Simulation summary

According to DFT-r2SCAN, MnPdS4 (Imma) has a formation energy of -0.5 eV/atom.
At the DFT-r2SCAN level, Zn2(SeO3)F2 (Pnma) shows a bulk over shear modulus of 2.01, a longitudinal sound speed of 5.15 km/s, a transverse sound speed of 2.82 km/s, a mean sound speed of 3.14 km/s, a Debye temperature of 408 K and a minimum lattice thermal conductivity of 1.1 W/(m K).
At the DFT-HSE06 level, RbKFe4S6 (Amm2) shows a computed least direct gap of 2.50 eV.
According to DFT-r2SCAN, NbWCo (Fddd) has a unscreened plasma energy of free electrons of 2.69 eV, a least unscreened plasma energy over polarisations of 2.11 eV, a lowest plasmon of 21.32 eV, a sunlight absorbed by an opaque piece of 38 %, a daylight through a 10 nm film of 14 % and a width of hyperbolic range of 0.00 eV.
According to DFT-r2SCAN, Ti3CoBe8 (R3m) has a permittivity at 633 nm (ε1) of 2.9 and a permittivity at 633 nm (ε2) of 28.
According to DFT-r2SCAN, Mg2MnNbN4 (P2/m) has an elastic constant (C46) of -79.8 GPa.
According to DFT-r2SCAN, Ba2PdZnAl6 (R-3m) has a field gradient Vzz (Ba) of -10.6 ×10²¹ V/m², a field gradient's asymmetry (Ba) of 0.00, a quadrupole coupling size (Ba) of 60.3 MHz, a highest NQR line (Ba) of 30.2 MHz, a field gradient Vzz (Pd) of 0.44 ×10²¹ V/m² and a field gradient's asymmetry (Pd) of 0.00.
According to DFT-r2SCAN, WCr (Imma) has a mean interband ε2 from 800 to 2500 nm of 48.